{"compound": "orthorhombic Ag2Au2TeSe", "space_group": "Cmm2", "method": "HSE06+D3(BJ)", "remark": "doubtful: it includes the strain energy of another functional's geometry", "ΔH_mix relative to Ag4TeSe (P4mm) and Au4TeSe (P4mm) [meV per atom]": -32.99}